## SnCs2GeCl6 (P4/mmm), pressure: 8 GPa
PET-MAD-S 1.6 (machine-learned potential) results
average volume per atom: 26.3 A^3/atom

## PtWP2F2 (P3m1), pressure: 1.5 GPa
PBE results
remark: doubtful
density of electronic states g(E) within roughly 0.2 eV on either side of the Fermi level: 0.304 states/eV per atom